First-principles data

With r2SCAN+rVV10, we obtain for K<sub>4</sub>GeSiSe<sub>6</sub> (space group P1) a formation energy of -1.07 eV atom⁻¹. With hybrid DFT (HSE06), we obtain for Cd<sub>2</sub>SnSiP<sub>4</sub> (space group I-4) a calculated lowest direct bandgap of 1.96 eV, a calculated E<sub>g</sub>^SOC of 1.95 eV and a calculated minimum vertical band gap in the presence of SOC of 1.95 eV. Calculations on K<sub>3</sub>Pu<sub>2</sub>HfSe<sub>6</sub> (potassium plutonium hafnium selenide) (space group C2/m) with r2SCAN+rVV10 yield a minimum Hf–Se interatomic distance of 2.72 angstrom, a minimum Pu–Se interatomic distance of 2.94 angstrom and a minimum K–Se interatomic distance of 3.21 angstrom. With DFT (r2SCAN), we obtain for La<sub>11</sub>Ni<sub>4</sub>Ge<sub>6</sub> (lanthanum nickel germanide) (space group C2/m) an ε<sub>2</sub> at 0.5 eV excluding the intraband (Drude) term of 39, an ε<sub>2</sub> at 0.75 eV excluding the intraband (Drude) term of 26, an ε<sub>2</sub> at 1 eV excluding the intraband (Drude) term of 27, an ε<sub>2</sub> at 1.25 eV excluding the intraband (Drude) term of 29, an ε<sub>2</sub> at 1.5 eV excluding the intraband (Drude) term of 24 and an ε<sub>2</sub> at 2 eV excluding the intraband (Drude) term of 18. With r2SCAN+U, we obtain for Cs<sub>2</sub>AgCuF<sub>6</sub> (cesium silver copper fluoride) (space group I4/mmm) a largest sphere-integrated spin magnetisation of 0.78 Bohr magnetons. Calculations on Cr(NH3)3Br3 (space group P-1) with r2SCAN+U+rVV10 yield a 3d-projected electron count per Cr site in the occupied bands of 4.3, a centre of gravity of the occupied Cr 3d states with respect to the top of the valence band of -1.88 eV, a 2p-projected electron count per N site in the occupied bands of 4.3, a centre of gravity of the occupied N 2p states with respect to the top of the valence band of -5.66 eV, a 1s-projected electron count per H site in the occupied bands of 0.5 and a centre of gravity of the occupied H 1s states with respect to the top of the valence band of -6.80 eV. With DFT (r2SCAN), we obtain for the 121Sb Mössbauer effect in Sc<sub>6</sub>RuSb<sub>2</sub> (scandium ruthenium antimonide) (space group P-62m) a Sb Mössbauer isomer shift with respect to InSb of 1.79 mm/s, a Sb quadrupole interaction eQV_zz of 0.35 mm/s, a zz component of the Sb electric-field-gradient tensor in its principal axis system of -0.81 ×10²¹ V/m² and an asymmetry parameter η of the Sb EFG tensor of 0.25. With DFT (r2SCAN), we obtain for Y<sub>2</sub>Fe<sub>2</sub>B<sub>2</sub>CN (space group P4mm) an abs(C<sub>Q</sub>) for N of 0.719 MHz and a highest nuclear quadrupole resonance frequency of nitrogen of 0.539 MHz. With DFT (r2SCAN), we obtain for Cs3AlO3 (space group P21/c) a mean net atomic charge of Cs from Bader analysis of 0.80 e, a mean net atomic charge of Al from Bader analysis of 2.52 e and a mean net atomic charge of O from Bader analysis of -1.64 e. With DFT (r2SCAN), we obtain for AgAlS<sub>2</sub> (silver aluminum sulfide) (space group Pna2<sub>1</sub>) an E(VB) − E(VB−1) of 0.00 eV. With DFT (r2SCAN), we obtain for La2PtCuAu (space group P21/m) a plasma frequency of 2.94 eV, a root mean square (RMS) electron velocity on the Fermi surface of 3.56 ×10⁵ m/s, a bulk resistivity × electron mean free path of 22.4 ×10⁻¹⁶ Ω m², a lowest plasma frequency ω<sub>p</sub> of 2.35 eV, a highest plasma frequency ω<sub>p</sub> in any direction of 3.32 eV and a ρλ along the most favorable axis of 18.2 ×10⁻¹⁶ Ω m². Calculations on Rb<sub>2</sub>Na<sub>2</sub>OsO<sub>6</sub> (rubidium sodium osmium oxide) (space group C2/m) with DFT (r2SCAN) yield an atomic volume of 16.3 Å³/atom. Calculations on CaSc<sub>2</sub>PaS<sub>6</sub> (calcium scandium protactinium sulfide) (space group R3) with DFT (r2SCAN) yield a 3d-projected electron count per Sc site in the occupied bands of 1.6, a 6d-projected electron count per Pa site in the occupied bands of 2.3, a 5f-projected electron count per Pa site in the occupied bands of 1.8, a centre of gravity of the occupied Pa 5f states with respect to the top of the valence band of -1.26 eV, a 3p-projected electron count per S site in the occupied bands of 4.8 and a centre of gravity of the occupied S 3p states with respect to the top of the valence band of -3.53 eV. With DFT (r2SCAN), we obtain for AgZnAl<sub>6</sub> intermetallic (space group Amm2) an unscreened Drude ħω_p of 9.88 eV, a minimum unscreened ħω_p over polarizations of 9.11 eV, an energy of the lowest plasmon mode of 15.47 eV, a negative of the ratio of the real to the imaginary part of the permittivity at 633 nm of 1.3, a solar absorptance α<sub>s</sub> (opaque) of 13 % and a fraction of daylight transmitted by a 10-nm-thick film of 11 %. Calculations on ZrRuC (space group P-62m) with DFT (r2SCAN) yield a minimum Ru–C interatomic distance of 2.24 angstrom and a minimum Zr–C interatomic distance of 2.52 angstrom. With DFT (r2SCAN), we obtain for Hf<sub>2</sub>Pd<sub>3</sub>Au<sub>4</sub> intermetallic (space group C2/m) a σ<sub>abs</sub>/V for a small spherical nanoparticle in water at λ = 400–700 nm of 11 μm²/μm³ and a σ<sub>abs</sub>/V for a small spherical nanoparticle in water at λ = 700–1350 nm of 5.4 μm²/μm³.